Calculated properties

SrSiN$_{2}$ in P2$_{1}$/c, #14 by r2SCAN shifted to the HSE06 gap → refractive index at 589 nm (at 44° from c) 2.11, refractive index at 589 nm (at 20° from a) 2.12, refractive index at 589 nm (along b) 2.12
YPoI in Pmmn, #59 by r2SCAN+rVV10 shifted to the HSE06 gap → refractive index at 589 nm (along a) 2.96, refractive index at 589 nm (along b) 3.30, refractive index at 589 nm (along c) 2.67
Ca$_{3}$PuO$_{6}$ in R$\bar{3}$, #148 by r2SCAN shifted to the HSE06 gap → refractive index at 589 nm (across c) 2.00, refractive index at 589 nm (along c) 1.96
LiFeAlH$_{6}$ in P6$_{3}$, #173 by r2SCAN shifted to the HSE06 gap → refractive index at 589 nm (across c) 2.09, refractive index at 589 nm (along c) 1.88
ZnFeSnF6 in C2 by r2SCAN+U shifted to the HSE06 gap → refractive index at 589 nm (along b) 1.71, refractive index at 589 nm (at 38° from c) 1.72, refractive index at 589 nm (at 37° from a) 1.72
Cs$_{3}$La$_{2}$YO$_{6}$ in C2/m, #12 by r2SCAN shifted to the HSE06 gap → refractive index at 589 nm (perpendicular to the ab plane) 1.91, refractive index at 589 nm (along b) 1.97, refractive index at 589 nm (along a) 1.97
LaMgGeF in P4/nmm, #129 by r2SCAN shifted to the HSE06 gap → refractive index at 589 nm (across c) 3.04, refractive index at 589 nm (along c) 5.08
Fr2LiCrCl6 in P-3m1 by r2SCAN+U+rVV10 shifted to the HSE06 gap → refractive index at 589 nm (across c) 1.81, refractive index at 589 nm (along c) 1.82
Ca$_{3}$Sn$_{2}$Si$_{4}$O$_{14}$ in C2/c, #15 by r2SCAN shifted to the HSE06 gap → refractive index at 589 nm (along b) 1.79, refractive index at 589 nm (at 44° from a) 1.79, refractive index at 589 nm (at 15° from c) 1.83
Cs$_{2}$PbBe$_{2}$Se$_{4}$ in C2/m, #12 by r2SCAN+rVV10 shifted to the HSE06 gap → refractive index at 589 nm (at 36° from c) 2.49, refractive index at 589 nm (along b) 2.61, refractive index at 589 nm (at 16° from a) 2.83
LiTc$_{2}$Br$_{8}$ in P1, #1 by r2SCAN+rVV10 shifted to the HSE06 gap → refractive index at 589 nm (at 31° from a) 1.94, refractive index at 589 nm (at 33° from b) 2.56, refractive index at 589 nm (at 33° from c) 2.83
RbCrSnSe$_{4}$ in Pm, #6 by r2SCAN+rVV10 shifted to the HSE06 gap → refractive index at 589 nm (perpendicular to the ab plane) 2.66, refractive index at 589 nm (along b) 3.11, refractive index at 589 nm (along a) 3.14
BiScS$_{2}$ in P1, #1 by r2SCAN+rVV10 shifted to the HSE06 gap → refractive index at 589 nm (nearly perpendicular to the bc plane) 3.57, refractive index at 589 nm (at 3° from b) 3.68, refractive index at 589 nm (at 4° from c) 3.89
Sr$_{4}$GaON$_{3}$ in Pbca, #61 by r2SCAN shifted to the HSE06 gap → refractive index at 589 nm (along a) 2.33, refractive index at 589 nm (along b) 2.44, refractive index at 589 nm (along c) 2.37
C$_{16}$H$_{14}$F$_{2}$O$_{3}$S in P1, #1 by r2SCAN+rVV10 shifted to the HSE06 gap → refractive index at 589 nm (at 33° from b) 1.72, refractive index at 589 nm (at 51° from c) 1.80, refractive index at 589 nm (at 41° from c) 1.84
CaIrO$_{4}$ in Pc, #7 by r2SCAN shifted to the HSE06 gap → refractive index at 589 nm (along b) 1.54, refractive index at 589 nm (at 3° from c) 2.30, refractive index at 589 nm (nearly perpendicular to the bc plane) 4.21
AuP10 in P-1 by r2SCAN+rVV10 shifted to the HSE06 gap → refractive index at 589 nm (at 14° from a) 3.33, refractive index at 589 nm (at 27° from b) 3.82, refractive index at 589 nm (at 41° from c) 4.27
KNaYCl5 in C2/c by r2SCAN+rVV10 shifted to the HSE06 gap → refractive index at 589 nm (along c) 1.63, refractive index at 589 nm (along b) 1.65, refractive index at 589 nm (perpendicular to the bc plane) 1.65
C$_{14}$H$_{12}$N$_{2}$S$_{4}$ in P2$_{1}$/c, #14 by r2SCAN+rVV10 shifted to the HSE06 gap → refractive index at 589 nm (at 16° from c) 1.73, refractive index at 589 nm (along b) 2.03, refractive index at 589 nm (at 15° from a) 2.08
CsKU2O7 in P4/mmm by r2SCAN shifted to the HSE06 gap → refractive index at 589 nm (across c) 2.06, refractive index at 589 nm (along c) 2.04
Sr2CeNpN4 in P2/m by r2SCAN shifted to the HSE06 gap → refractive index at 589 nm (at 4° from a) 2.19, refractive index at 589 nm (nearly perpendicular to the ab plane) 2.44, refractive index at 589 nm (along b) 2.86
ThAgPO in P4/nmm, #129 by r2SCAN shifted to the HSE06 gap → refractive index at 589 nm (across c) 3.89, refractive index at 589 nm (along c) 4.08
SrGeN$_{2}$ in C2/c, #15 by r2SCAN shifted to the HSE06 gap → refractive index at 589 nm (along b) 2.27, refractive index at 589 nm (along a) 2.27, refractive index at 589 nm (perpendicular to the ab plane) 2.29
KAgF$_{3}$ in Pnma, #62 by r2SCAN shifted to the HSE06 gap → refractive index at 589 nm (along a) 2.55, refractive index at 589 nm (along b) 3.26, refractive index at 589 nm (along c) 2.45
YMnF$_{5}$ in C2/c, #15 by r2SCAN+U shifted to the HSE06 gap → refractive index at 589 nm (along c) 1.46, refractive index at 589 nm (along b) 1.46, refractive index at 589 nm (perpendicular to the bc plane) 1.47
Tl3PmSb2S6 in C2/m by r2SCAN+rVV10 shifted to the HSE06 gap → refractive index at 589 nm (at 34° from a) 4.26, refractive index at 589 nm (along b) 4.32, refractive index at 589 nm (at 17° from c) 4.39
Na$_{3}$CoIn$_{3}$O$_{8}$ in R$\bar{3}$m, #166 by r2SCAN+U shifted to the HSE06 gap → refractive index at 589 nm (across c) 2.17, refractive index at 589 nm (along c) 1.95
Li$_{5}$PuSe$_{4}$ in Immm, #71 by r2SCAN shifted to the HSE06 gap → refractive index at 589 nm (along a) 2.25, refractive index at 589 nm (along b) 2.16, refractive index at 589 nm (along c) 2.11
Bi$_{6}$GeTe$_{10}$ in R$\bar{3}$m, #166 by r2SCAN+rVV10 shifted to the HSE06 gap → refractive index at 589 nm (across c) 7.20, refractive index at 589 nm (along c) 7.82
Li$_{2}$CrV$_{3}$O$_{8}$ in C2/c, #15 by r2SCAN+U shifted to the HSE06 gap → refractive index at 589 nm (along b) 1.93, refractive index at 589 nm (at 6° from c) 2.30, refractive index at 589 nm (nearly perpendicular to the bc plane) 2.27
K$_{2}$MnBr$_{4}$ in P2$_{1}$/m, #11 by r2SCAN+U+rVV10 shifted to the HSE06 gap → refractive index at 589 nm (along b) 1.73, refractive index at 589 nm (at 25° from a) 1.74, refractive index at 589 nm (at 43° from c) 1.74
Na$_{3}$CoGa$_{3}$O$_{8}$ in R$\bar{3}$m, #166 by r2SCAN+U shifted to the HSE06 gap → refractive index at 589 nm (across c) 2.14, refractive index at 589 nm (along c) 1.90